DFT results

formula	space group	method	atomic volume [Å3/atom]
ScTaO4	C2/c	DFT-r2SCAN	11.0
Cs2AuF	Cmcm	DFT-r2SCAN	34.4